crystal; space group; case; functional; remark; result
SrNi4Al8; I4/mmm; -; r²SCAN; -; "interband part of Im ε(ω) at a photon energy of 0.5 eV 69; interband part of Im ε(ω) at a photon energy of 0.75 eV 47; interband part of Im ε(ω) at a photon energy of 1 eV 38; interband part of Im ε(ω) at a photon energy of 1.25 eV 36; interband part of Im ε(ω) at a photon energy of 1.5 eV 19; interband part of Im ε(ω) at a photon energy of 2 eV 14"
AgAl; R-3m; -; r²SCAN; -; "average Ag Bader charge -0.43 e; average Al Bader charge 0.43 e"
CaNi4Sn2; I4/mcm; -; r²SCAN; -; "Ca 3d PDOS at EF (states/eV/Ca atom) 0.28; Ni 3d PDOS at EF (states/eV/Ni atom) 0.61; Sn 5s PDOS at EF (states/eV/Sn atom) 0.050; Sn 5p PDOS at EF (states/eV/Sn atom) 0.39"
TiSnS3; P21/m; -; r²SCAN+rVV10; -; "shear modulus μ 19.8 GPa; Young's modulus 50.4 GPa; Poisson's ratio ν 0.27; mass per unit volume 4.07 g/cm^3; bulk modulus B 32.8 GPa; universal anisotropy index A^U 2.9"
CaY4; I4/m; -; r²SCAN; -; largest spin magnetic moment in an atom-centered sphere 0.35 μ_B
MnIr6Al5; Cmmm; 193Ir Mössbauer spectrum; r²SCAN; -; ⟨δ⟩ relative to Ir metal -0.46 mm/s
Sc2Sb; P4/nmm; -; r²SCAN; -; "Sc 3d PDOS at EF (states/eV/Sc atom) 0.83; Sb 5s PDOS at EF (states/eV/Sb atom) 0.004; Sb 5p PDOS at EF (states/eV/Sb atom) 0.059"
Pd5CuAl4; P4/mmm; -; r²SCAN; -; "minimum Pd–Al interatomic distance 2.57 Å; minimum Pd–Cu interatomic distance 2.63 Å"
Ba2UF8; I4/mmm; -; r²SCAN+U; -; "electron occupation of the 2p subshell per fluorine atom 5.6; fluorine 2p band centre (filled states only, valence band top at zero) -4.33 eV"
ScHfSi4; Amm2; -; r²SCAN; -; "unscreened Drude ħω_p 4.32 eV; minimum unscreened plasma energy over polarizations 2.93 eV; lowest plasmon frequency 18.27 eV; absorptance averaged over the solar spectrum in the opaque limit 43 %; visible light transmission (VLT) through a 10 nm film 20 %; energy width ΔE of the hyperbolic window 0.00 eV"
C14 Laves phase YRe2; -; -; r²SCAN; -; "shear modulus μ 54.7 GPa; Young's modulus 151 GPa; Poisson's ratio ν 0.38; mass per unit volume 13.8 g/cm^3; bulk modulus B 214 GPa; universal anisotropy index A^U 0.52"
BiIn3Te2; I4/mmm; -; r²SCAN+rVV10; metallic, and in good metals electrons carry most of the heat; "electronic part of the thermal conductivity (WF law, r2SCAN, 300 K) 30 W/(m K); B/G ratio 2.16; longitudinal wave speed cL 3.27 km/s; shear sound velocity 1.75 km/s; Debye sound velocity vD 1.95 km/s; θD 187 K; lower limit of lattice thermal conductivity 0.39 W/(m K)"
Cs2InF6; P6_3mc; -; r²SCAN; -; "minimum In–F interatomic distance 2.04 Å; minimum Cs–F interatomic distance 3.10 Å"
BaGa2Te4; P4/nbm; -; r²SCAN+rVV10; -; "C11 40.7 GPa; C12 16.3 GPa; C13 14.8 GPa; C33 63.4 GPa; C44 14.9 GPa; C66 14.3 GPa"
Ba3BiSc2O9; P-3m1; -; r²SCAN; -; magnetic moment per atom 0.07 μB per atom
Ti3Rh; Immm; -; r²SCAN; -; "relative change in magnetic moment per unit volumetric strain, (dM/M)/(dV/V) 4.76; bulk modulus B 151 GPa"
Ca2Pd5P2; P4/mmm; -; r²SCAN; -; "interband part of Im ε(ω) at a photon energy of 3 eV 8.4; interband part of Im ε(ω) at a photon energy of 5 eV 4.7"
CaPdIrO6; P-31c; 193Ir Mössbauer spectrum; r²SCAN; -; iridium isomer shift referenced to metallic iridium 0.88 mm/s
Y4RhGa3; Pmm2; -; r²SCAN; -; "average Y Bader charge 1.56 e; average Rh Bader charge -1.96 e; average Ga Bader charge -1.43 e"
CsBaCoF6; Imma; -; r²SCAN+U; -; "antiferromagnetic transition temperature 24 K; TMF 94 K; Curie–Weiss temperature -94 K; energy width of the spin-wave spectrum 12 meV; maximum magnon velocity v_max 6.9 km/s; spin-wave velocity along the slowest direction 1.5 km/s"
Pu3PO3; R-3; -; r²SCAN; -; volume per atom 19.1 Å³/atom
LaRuGeO; P4/nmm; -; r²SCAN+rVV10; -; "minimum Ru–Ge interatomic distance 2.39 Å; minimum La–O interatomic distance 2.41 Å"
AlSnSbO6; P-31c; -; r²SCAN; -; "Vzz(Sb) 4.24 ×10²¹ V/m²; asymmetry parameter η of the Sb EFG tensor 0.00; magnitude of CQ(Sb) 55.7 MHz; highest nuclear quadrupole resonance frequency of antimony 16.7 MHz; Vzz(O) -10.6 ×10²¹ V/m²; asymmetry parameter η of the O EFG tensor 0.77"
K2CdI2F2; I4/mmm; -; r²SCAN+rVV10; -; ΔE(VB1–VB2) 0.00 eV